First-principles data

crystal	case	theory	remark	result
decomposition of adsorbed CH2CH to adsorbed CH2 and adsorbed CH on the Ir(100) surface	-	harmonic transition-state theory on r2SCAN+rVV10//rev-vdW-DF2	the same calculation in rev-vdW-DF2 missed its lab check on barriers	log10(k_f/s⁻¹) at 200 °C 3.6; log10(k_f/s⁻¹) at 300 °C 5.3; log10(k_f/s⁻¹) at 400 °C 6.4; lg(k_rev/s⁻¹) at 300 °C, site-normalised, unit coverages 0.9
reaction MoO2(acac)2* → MoO2(CH3C(O)CC(CH3)O)(acac)* + H* on Mo(110) precovered with 4.6 H per nm²	1.75 nm² cell, acac: acetylacetonate	harmonic transition-state theory on RPBE//rev-vdW-DF2	an adsorbed state may be short-lived; may be too fast, as any rise to the separated fragments isn't counted	log10(k_f/s⁻¹) at 200 °C 6.1; log10(k_f/s⁻¹) at 300 °C 7.3; log10(k_f/s⁻¹) at 400 °C 8.2
reaction of adsorbed RhCl(PF3)2 with adsorbed H to give adsorbed Rh(PF3)2 and adsorbed HCl on Rh(111) pre-covered with 5.1 H atoms per nm²	A = 1.57 nm²	harmonic transition-state theory on RPBE//rev-vdW-DF2	it may split as it lands; the barrier may be too low, as DFT didn't follow the whole path; DFT didn't follow the whole path; may be too fast, as any rise to the separated fragments isn't counted	log10 of the forward rate constant in s⁻¹ at 200 °C, per site at unit coverages 6.3; log10 of the forward rate constant in s⁻¹ at 300 °C, per site at unit coverages 7.8; log10 of the forward rate constant in s⁻¹ at 400 °C, per site at unit coverages 8.9
the reaction RuO(cymene)* → RuO* + cymene* on Ru(10-15)	cymene: p-cymene	harmonic transition-state theory on r2SCAN+rVV10//rev-vdW-DF2	the same calculation in rev-vdW-DF2 missed its lab check on barriers; a bond is so stretched that an adsorbate may be little more than its pieces	log10(k_f/s⁻¹) at 400 °C 10.8